Computed values

[r²SCAN+rVV10] H-passivated Ge(001) (2×1) in which the first atom's dimer partner is one Sn atom, reaction H* + H* → H2(g) (recombinative desorption) at neighbouring atoms of two dimers in one row (Ge-H and Ge-H), 2.56 nm² cell (remark: this method missed its lab check on barriers): forward activation energy = 1.67 eV, reverse barrier from the adsorbed products = 0.15 eV